Computed values

Ba2Al3GaO8 (space group P3, #143) / SOGGA11 / V/N 16 Å3/atom